Computed values

We ran PBEsol on HSE06 geometries on V_O in ZnGaInO4 (P2/m, no. 10) (Ga and Zn ordered in rows, charge +1, spin 1/2, on the O site with 3 In and 1 Zn at a mean 2.12 Å, about Cs symmetry, nucleus: Zn with 4 O at 1.92 to 2.15 Å, 3.78 Å from the atom with the most spin) (remark: this charge is never the stable one; the isotropic part lacks core polarization) and found that its isotropic hyperfine coupling constant of ⁶⁷Zn is 17.5 MHz and its axial hyperfine parameter b(⁶⁷Zn) (where A∥ = a + 2b) is 1.81 MHz.
When the Mg_Zn-Li_Zn complex in wurtzite ZnO (P63mc, no. 186) (charge 0, spin 1/2, about Cs symmetry, nucleus: Zn with 4 O at 1.94 to 2.01 Å, 2.01 Å from the atom with the most spin, mean of 2 alike) is calculated with PBEsol on HSE06 geometries (remark: another electronic state than HSE06's; the isotropic part lacks core polarization), the isotropic hyperfine coupling constant of ⁶⁷Zn is -9.99 MHz and the axial hyperfine parameter b(⁶⁷Zn) (where A∥ = a + 2b) is -1.77 MHz.